| Crystal | Case | Functional | Remark | log10 of the site-normalised net rate (s⁻¹) at 150 °C, parallel reactions not considered | log10 of the site-normalised net rate (s⁻¹) at 250 °C, parallel reactions not considered | log10 of the site-normalised net rate (s⁻¹) at 350 °C, parallel reactions not considered | log10 of the site-normalised net rate (s⁻¹) at 450 °C, parallel reactions not considered |
|---|---|---|---|---|---|---|---|
| amorphous SiO2 with 4.1 OH per nm² | reaction O-H* + RuCp2 → O-Ru(C5H5)* + CpH (RuCp2 = bis(cyclopentadienyl)ruthenium), 1.45 nm² cell, gas at 10 Pa | transition-state theory on ωB97M-V//r2SCAN+rVV10 | r2SCAN+rVV10 missed its lab check on sticking probabilities; includes a surface proton's move; one patch of a glass that a learned potential made; the adsorbed and transition states count from slightly different forms of the surface; the reference surface relaxed to a lower form; the slab has a lower form | -13.9 | -10.4 | -8.1 | -6.8 |